Q: What does r²SCAN give for a Si dangling bond (backed by two Ge and one Si) with added F near the interface of HfO2/SiO2 on Si0.75Ge0.25(001) strained to Si (Si0.75Ge0.25 side of interface 4, the lower (001) face of Si0.75Ge0.25 against SiO2, 0.6 Å in) (remark: one site in one model; the site was built around H, so may be tight; a lower structure may be missing; not checked against measurements)?
A: The binding energy (positive if bound) relative to interstitial F 6.5 Å into the Si0.75Ge0.25 (Fermi level at the VBM of Si0.75Ge0.25) is 2.46 eV, the binding energy (positive if bound) relative to interstitial F 6.5 Å into the Si0.75Ge0.25 (Fermi level at mid-gap of Si0.75Ge0.25) is 2.74 eV and the binding energy (positive if bound) relative to interstitial F 6.5 Å into the Si0.75Ge0.25 (Fermi level at the CBM of Si0.75Ge0.25) is 2.39 eV.